Simulation summary

* a-SiO2 surface, OH coverage 4.1 nm⁻², etch step (*O)3Si(OH) + HF(g) → (*O)3SiF + H2O(g) (HF replacing OH, with a neighbouring group of the surface as the proton's relay), Si site, starting Si-O bonds (Å): 1.60, 1.63, 1.64, 1.64, cell 1.45 nm²: r²SCAN+rVV10 (remark: one patch of a glass that a learned potential made; one site of one small amorphous model; the surface is metastable, as it has a lower form) lower bound on the transition state's imaginary frequency 263 cm-1
* H-terminated Si(001)-2×1 (except at the reaction site), reaction F* + H* → HF(g) (recombinative desorption) at the two atoms of one dimer (Si-F and Si-H), simulation cell of area 2.36 nm²: r²SCAN+rVV10 (remark: the saddle may be that of another motion; so low a frequency is only rough) lower bound on the transition state's imaginary frequency 33 cm-1